| crystal | symmetry | system | functional | result |
|---|---|---|---|---|
| orthorhombic CTe<sub>2</sub> | Cmce, #64 | - | rVV10 | lowest optical phonon at the zone centre (negative if imaginary) 30.21 cm⁻¹ |
| orthorhombic PdNi<sub>2</sub>AgIn<sub>2</sub> | Cmmm, #65 | - | PET-OMat-S (machine-learned potential) | lowest optical phonon at the zone centre (negative if imaginary) 35.97 cm⁻¹ |
| C4H10N2S4 | P21/c | at 6 GPa | r2SCAN+D3(BJ) | lowest optical phonon at the zone centre (negative if imaginary) 55.51 cm⁻¹ |
| cubic LiNbRuPb | F-43m, #216 | - | PET-OMat-S+D3(BJ) (machine-learned potential) | lowest optical phonon at the zone centre (negative if imaginary) 162.7 cm⁻¹ |
| triclinic Zr<sub>3</sub>CrSi<sub>4</sub>C<sub>8</sub> | P1, #1 | - | SevenNet-l3i5 (machine-learned potential) | lowest optical phonon at the zone centre (negative if imaginary) 114.6 cm⁻¹ |
| monoclinic RbKS<sub>5</sub> | Cm, #8 | - | DFT-r2SCAN | lowest optical phonon at the zone centre (negative if imaginary) 46.94 cm⁻¹; mean electronic relative permittivity 3.358; long-wavelength refractive index (mean over directions) 1.833 |
| Cu2NiSn | P4/mmm | -3% uniaxial strain along [110] | DFT-PBEsol | lowest optical phonon at the zone centre (negative if imaginary) 119.7 cm⁻¹ |
| NaO2Br | C2/c | - | MACE-MPA-0 (machine-learned potential) | lowest optical phonon at the zone centre (negative if imaginary) 59.99 cm⁻¹ |